With DFT-r2SCAN, we obtain for ZrCo2SiC in Cmcm a Vzz at the Zr nucleus of 4.44 ×10²¹ V/m², a Zr quadrupolar asymmetry parameter ηQ of 0.23, an unsigned quadrupole coupling constant (QCC) of Zr of 18.9 MHz, a highest nuclear quadrupole resonance frequency of zirconium of 5.61 MHz, a Vzz at the Co nucleus of 3.64 ×10²¹ V/m² and a Co quadrupolar asymmetry parameter ηQ of 0.03.
Calculations on Cs2AgCl2F2 in Cmce with r²SCAN+rVV10 yield a Vzz at the Cs nucleus of 4.93 ×10²¹ V/m², a Cs quadrupolar asymmetry parameter ηQ of 0.00, an unsigned quadrupole coupling constant (QCC) of Cs of 0.409 MHz, a highest nuclear quadrupole resonance frequency of cesium of 0.088 MHz, a Vzz at the Ag nucleus of -4.88 ×10²¹ V/m² and an Ag quadrupolar asymmetry parameter ηQ of 0.32.
Calculations on Rb3SrIn3I8 in R-3m with r²SCAN+rVV10 yield a Vzz at the Rb nucleus of -1.47 ×10²¹ V/m², a Rb quadrupolar asymmetry parameter ηQ of 0.39, an unsigned quadrupole coupling constant (QCC) of Rb of 4.73 MHz, a highest nuclear quadrupole resonance frequency of rubidium of 2.42 MHz, a Vzz at the Sr nucleus of 0.36 ×10²¹ V/m² and a Sr quadrupolar asymmetry parameter ηQ of 0.00.
Calculations on CuNi2Mn3(PO4)6 in P1 with r²SCAN+U yield a Vzz at the Cu nucleus of 29.8 ×10²¹ V/m², a Cu quadrupolar asymmetry parameter ηQ of 0.06, an unsigned quadrupole coupling constant (QCC) of Cu of 158 MHz and a highest nuclear quadrupole resonance frequency of copper of 79.2 MHz.
Calculations on Sr2GaAsSe5 in Cmc21 with r²SCAN+rVV10 yield a Vzz at the Ga nucleus of -2.58 ×10²¹ V/m², a Ga quadrupolar asymmetry parameter ηQ of 0.74, an unsigned quadrupole coupling constant (QCC) of Ga of 10.7 MHz, a highest nuclear quadrupole resonance frequency of gallium of 5.80 MHz, a Vzz at the As nucleus of -8.90 ×10²¹ V/m² and an As quadrupolar asymmetry parameter ηQ of 0.17.
Calculations on CaNiSb in Pnma with DFT-r2SCAN yield a Vzz at the Ca nucleus of 0.57 ×10²¹ V/m², a Ca quadrupolar asymmetry parameter ηQ of 0.39, an unsigned quadrupole coupling constant (QCC) of Ca of 0.563 MHz, a highest nuclear quadrupole resonance frequency of calcium of 0.119 MHz, a Vzz at the Ni nucleus of 2.48 ×10²¹ V/m² and a Ni quadrupolar asymmetry parameter ηQ of 0.60.
With DFT-r2SCAN, we obtain for SrRhC2 in P41 a Vzz at the Sr nucleus of 1.77 ×10²¹ V/m², a Sr quadrupolar asymmetry parameter ηQ of 0.55, an unsigned quadrupole coupling constant (QCC) of Sr of 13.0 MHz, a highest nuclear quadrupole resonance frequency of strontium of 2.12 MHz, a Vzz at the Rh nucleus of 9.86 ×10²¹ V/m² and a Rh quadrupolar asymmetry parameter ηQ of 0.26.
Calculations on CdMoO2(PO4) in P21/c with r²SCAN+U yield a Vzz at the Cd nucleus of 6.72 ×10²¹ V/m², a Cd quadrupolar asymmetry parameter ηQ of 0.54, a Vzz at the Mo nucleus of -3.67 ×10²¹ V/m², a Mo quadrupolar asymmetry parameter ηQ of 0.75, an unsigned quadrupole coupling constant (QCC) of Mo of 1.95 MHz and a highest nuclear quadrupole resonance frequency of molybdenum of 0.539 MHz.
Calculations on MnIrS3 in R-3 with DFT-r2SCAN yield a Vzz at the Mn nucleus of 0.69 ×10²¹ V/m², a Mn quadrupolar asymmetry parameter ηQ of 0.00, an unsigned quadrupole coupling constant (QCC) of Mn of 5.49 MHz, a highest nuclear quadrupole resonance frequency of manganese of 1.65 MHz, a Vzz at the S nucleus of -7.24 ×10²¹ V/m² and a S quadrupolar asymmetry parameter ηQ of 0.29.
With DFT-r2SCAN, we obtain for LiBa2NpO6 in C2/m a Vzz at the Li nucleus of 0.005 ×10²¹ V/m², a Li quadrupolar asymmetry parameter ηQ of 0.08, an unsigned quadrupole coupling constant (QCC) of Li of 0.0050 MHz, a highest nuclear quadrupole resonance frequency of lithium of 0.0025 MHz, a Vzz at the Ba nucleus of -0.96 ×10²¹ V/m² and a Ba quadrupolar asymmetry parameter ηQ of 0.73.
Calculations on Rb2KSbF6 in R3 with DFT-r2SCAN yield a Vzz at the K nucleus of 0.072 ×10²¹ V/m², a K quadrupolar asymmetry parameter ηQ of 0.00, an unsigned quadrupole coupling constant (QCC) of K of 0.104 MHz, a highest nuclear quadrupole resonance frequency of potassium of 0.052 MHz, a Vzz at the Sb nucleus of -18.8 ×10²¹ V/m² and a Sb quadrupolar asymmetry parameter ηQ of 0.00.
Calculations on CaLa2In3Te6 in C2/m with r²SCAN+rVV10 yield a Vzz at the Ca nucleus of -0.17 ×10²¹ V/m², a Ca quadrupolar asymmetry parameter ηQ of 0.40, an unsigned quadrupole coupling constant (QCC) of Ca of 0.163 MHz, a highest nuclear quadrupole resonance frequency of calcium of 0.034 MHz, a Vzz at the La nucleus of 0.47 ×10²¹ V/m² and a La quadrupolar asymmetry parameter ηQ of 0.89.
Calculations on Ti2Fe2IrPtGa2 in P-4m2 with DFT-r2SCAN yield a Vzz at the Ti nucleus of -0.76 ×10²¹ V/m², a Ti quadrupolar asymmetry parameter ηQ of 0.83, an unsigned quadrupole coupling constant (QCC) of Ti of 4.52 MHz, a highest nuclear quadrupole resonance frequency of titanium of 0.897 MHz, a Vzz at the Ga nucleus of -1.05 ×10²¹ V/m² and a Ga quadrupolar asymmetry parameter ηQ of 0.57.
Calculations on TlVO2(SO4)·3H2O in P21 with DFT-r2SCAN yield a Vzz at the S nucleus of -3.07 ×10²¹ V/m², a S quadrupolar asymmetry parameter ηQ of 0.27, an unsigned quadrupole coupling constant (QCC) of S of 5.14 MHz and a highest nuclear quadrupole resonance frequency of sulfur of 2.60 MHz.
Calculations on LiGeTaO5 in P21/c with DFT-r2SCAN yield a Vzz at the Li nucleus of -0.087 ×10²¹ V/m², a Li quadrupolar asymmetry parameter ηQ of 0.14, an unsigned quadrupole coupling constant (QCC) of Li of 0.084 MHz, a highest nuclear quadrupole resonance frequency of lithium of 0.042 MHz, a Vzz at the Ge nucleus of -3.19 ×10²¹ V/m² and a Ge quadrupolar asymmetry parameter ηQ of 0.28.
With DFT-r2SCAN, we obtain for K2OsCdH6 in P-3m1 a Vzz at the H nucleus of 1.09 ×10²¹ V/m², a H quadrupolar asymmetry parameter ηQ of 0.14, an unsigned quadrupole coupling constant (QCC) of H of 0.075 MHz and a highest nuclear quadrupole resonance frequency of hydrogen of 0.059 MHz.
With DFT-r2SCAN, we obtain for La4AuN2 in Cmcm a Vzz at the N nucleus of 1.08 ×10²¹ V/m², a N quadrupolar asymmetry parameter ηQ of 0.09, an unsigned quadrupole coupling constant (QCC) of N of 0.533 MHz and a highest nuclear quadrupole resonance frequency of nitrogen of 0.412 MHz.
With r²SCAN+rVV10, we obtain for In(NH3)(NH2)F2 in P21/c a Vzz at the In nucleus of -6.34 ×10²¹ V/m², an In quadrupolar asymmetry parameter ηQ of 0.95, an unsigned quadrupole coupling constant (QCC) of In of 118 MHz and a highest nuclear quadrupole resonance frequency of indium of 18.2 MHz.
Calculations on Sr2NiH4 in Pmmn with DFT-r2SCAN yield a Vzz at the Sr nucleus of 1.08 ×10²¹ V/m², a Sr quadrupolar asymmetry parameter ηQ of 0.79, an unsigned quadrupole coupling constant (QCC) of Sr of 7.95 MHz, a highest nuclear quadrupole resonance frequency of strontium of 1.26 MHz, a Vzz at the Ni nucleus of 0.92 ×10²¹ V/m² and a Ni quadrupolar asymmetry parameter ηQ of 0.98.
With r²SCAN+U, we obtain for La2BiNiO6 in P21/c a Vzz at the La nucleus of -13.1 ×10²¹ V/m², a La quadrupolar asymmetry parameter ηQ of 0.34, an unsigned quadrupole coupling constant (QCC) of La of 65.3 MHz, a highest nuclear quadrupole resonance frequency of lanthanum of 13.8 MHz, a Vzz at the Bi nucleus of -5.72 ×10²¹ V/m² and a Bi quadrupolar asymmetry parameter ηQ of 0.92.
Calculations on Cs2TlAcCl6 in P21/c with r²SCAN+rVV10 yield a Vzz at the Cs nucleus of -2.78 ×10²¹ V/m², a Cs quadrupolar asymmetry parameter ηQ of 0.33, an unsigned quadrupole coupling constant (QCC) of Cs of 0.230 MHz, a highest nuclear quadrupole resonance frequency of cesium of 0.049 MHz, a Vzz at the Tl nucleus of 3.49 ×10²¹ V/m² and a Tl quadrupolar asymmetry parameter ηQ of 0.39.
With r²SCAN+rVV10, we obtain for Fr2CuCl5 in I4mm a Vzz at the Fr nucleus of 20.7 ×10²¹ V/m², a Fr quadrupolar asymmetry parameter ηQ of 0.28, a Vzz at the Cu nucleus of -17.6 ×10²¹ V/m², a Cu quadrupolar asymmetry parameter ηQ of 0.00, an unsigned quadrupole coupling constant (QCC) of Cu of 93.7 MHz and a highest nuclear quadrupole resonance frequency of copper of 46.9 MHz.
With DFT-r2SCAN, we obtain for CaNiIn in Pnma a Vzz at the Ca nucleus of 1.36 ×10²¹ V/m², a Ca quadrupolar asymmetry parameter ηQ of 0.10, an unsigned quadrupole coupling constant (QCC) of Ca of 1.35 MHz, a highest nuclear quadrupole resonance frequency of calcium of 0.288 MHz, a Vzz at the Ni nucleus of 1.53 ×10²¹ V/m² and a Ni quadrupolar asymmetry parameter ηQ of 0.41.
Calculations on La2Pd2Pt6P in Amm2 with DFT-r2SCAN yield a Vzz at the La nucleus of 6.55 ×10²¹ V/m², a La quadrupolar asymmetry parameter ηQ of 0.04, an unsigned quadrupole coupling constant (QCC) of La of 32.6 MHz, a highest nuclear quadrupole resonance frequency of lanthanum of 6.99 MHz, a Vzz at the P nucleus of 2.19 ×10²¹ V/m² and a P quadrupolar asymmetry parameter ηQ of 0.10.
Calculations on Ba2CuSnS5 in Cmc21 with r²SCAN+rVV10 yield a Vzz at the Cu nucleus of 5.60 ×10²¹ V/m², a Cu quadrupolar asymmetry parameter ηQ of 0.63, an unsigned quadrupole coupling constant (QCC) of Cu of 29.8 MHz, a highest nuclear quadrupole resonance frequency of copper of 15.8 MHz, a Vzz at the Sn nucleus of -12.1 ×10²¹ V/m² and a Sn quadrupolar asymmetry parameter ηQ of 0.26.
With DFT-r2SCAN, we obtain for SrAl2Ge2 in I4/mmm a Vzz at the Sr nucleus of 0.20 ×10²¹ V/m², a Sr quadrupolar asymmetry parameter ηQ of 0.00, an unsigned quadrupole coupling constant (QCC) of Sr of 1.50 MHz, a highest nuclear quadrupole resonance frequency of strontium of 0.250 MHz, a Vzz at the Al nucleus of 0.27 ×10²¹ V/m² and an Al quadrupolar asymmetry parameter ηQ of 0.00.
Calculations on Ba2TbSbO6 in Fm-3m with DFT-r2SCAN yield a Vzz at the Ba nucleus of 0.00 ×10²¹ V/m², a Vzz at the Tb nucleus of 0.00 ×10²¹ V/m², a Vzz at the Sb nucleus of 0.00 ×10²¹ V/m², a Vzz at the O nucleus of 6.35 ×10²¹ V/m², an O quadrupolar asymmetry parameter ηQ of 0.00 and an unsigned quadrupole coupling constant (QCC) of O of 3.93 MHz.
With DFT-r2SCAN, we obtain for RbSeO2Cl in P21/m a Vzz at the Rb nucleus of -1.38 ×10²¹ V/m², a Rb quadrupolar asymmetry parameter ηQ of 0.04, an unsigned quadrupole coupling constant (QCC) of Rb of 4.46 MHz, a highest nuclear quadrupole resonance frequency of rubidium of 2.23 MHz, a Vzz at the Se nucleus of -33.8 ×10²¹ V/m² and a Se quadrupolar asymmetry parameter ηQ of 0.69.
With DFT-r2SCAN, we obtain for Ti6Rh5Ge in Immm a Vzz at the Ge nucleus of -6.68 ×10²¹ V/m², a Ge quadrupolar asymmetry parameter ηQ of 0.08, an unsigned quadrupole coupling constant (QCC) of Ge of 31.7 MHz and a highest nuclear quadrupole resonance frequency of germanium of 5.28 MHz.
With r²SCAN+U, we obtain for Ni2P5O15 in P2/c a Vzz at the Ni nucleus of 3.02 ×10²¹ V/m², a Ni quadrupolar asymmetry parameter ηQ of 0.70, an unsigned quadrupole coupling constant (QCC) of Ni of 11.8 MHz and a highest nuclear quadrupole resonance frequency of nickel of 6.38 MHz.
Calculations on C11H12Au2Cl8N2 in Ima2 with r²SCAN+rVV10 yield a Vzz at the N nucleus of -2.91 ×10²¹ V/m², a N quadrupolar asymmetry parameter ηQ of 0.41, an unsigned quadrupole coupling constant (QCC) of N of 1.44 MHz and a highest nuclear quadrupole resonance frequency of nitrogen of 1.22 MHz.
With DFT-r2SCAN, we obtain for Y3Ru2Sn3 in C2/m a Vzz at the Ru nucleus of 15.8 ×10²¹ V/m², a Ru quadrupolar asymmetry parameter ηQ of 0.61, an unsigned quadrupole coupling constant (QCC) of Ru of 175 MHz and a highest nuclear quadrupole resonance frequency of ruthenium of 49.5 MHz.